AgInZr₆ in Pm3̄, neutral silver vacancy defect, 32 atoms per supercell by DFT-LDA => mean density of states in a window of roughly ±0.4 eV centred on EF 1.079 states/eV per atom
C₂PtU₂ in I4/mmm, lanthanum substituting for uranium, 1/10 substitution by BEEF-vdW => mean density of states in a window of roughly ±0.4 eV centred on EF 1.560 states/eV per atom, spin polarization around the Fermi energy 66.91 %, total magnetization of the cell 12.68 μB, max. atomic spin moment ms 1.493 μB
L12 GeNi₃, lithium substituting for germanium, 1/8 substitution by BEEF-vdW => mean density of states in a window of roughly ±0.4 eV centred on EF 0.857 states/eV per atom, spin polarization around the Fermi energy -12.17 %, total magnetization of the cell 2.272 μB, max. atomic spin moment ms 0.119 μB
Sc2TiSnN in P4/mmm by r²SCAN => mean density of states in a window of roughly ±0.4 eV centred on EF 0.787 states/eV per atom
Co4AgSe8 in F-43m by r²SCAN => mean density of states in a window of roughly ±0.4 eV centred on EF 0.533 states/eV per atom
YPt2Ge2 in Cmme by BEEF-vdW => mean density of states in a window of roughly ±0.4 eV centred on EF 0.509 states/eV per atom
PdPt₂Zn₃Zr₃ in P31m, neutral nitrogen interstitial defect, 27 atoms per supercell by r2SCAN+SOC => mean density of states in a window of roughly ±0.4 eV centred on EF 0.537 states/eV per atom
TaWV2S8 in P-6m2 by rVV10 => mean density of states in a window of roughly ±0.4 eV centred on EF 0.391 states/eV per atom, spin polarization around the Fermi energy -25.46 %, max. atomic spin moment ms 0.824 μB
δ-AuSn, titanium substituting for tin, x_Ti = 25% by TPSS => mean density of states in a window of roughly ±0.4 eV centred on EF 0.596 states/eV per atom
Rh₅Sn₇ in I4mm by GGA-PBEsol => mean density of states in a window of roughly ±0.4 eV centred on EF 0.433 states/eV per atom
beta-CoGa, cadmium substituting for gallium, 1/16 substitution by v2-sregTM => mean density of states in a window of roughly ±0.4 eV centred on EF 0.559 states/eV per atom
L12 Co₃V by r2SCAN-L => mean density of states in a window of roughly ±0.4 eV centred on EF 0.939 states/eV per atom